At the DFT-PBEsol level, tetragonal LaGe2TaO6 (P4/mmm) shows a DOS near EF (about ±0.2 eV) of 0.283 states/eV per atom.